Computed values

SnTi2CaSrO8 (No. 8)
functional: PBEsol
volume per atom: 13.3 Å³ per atom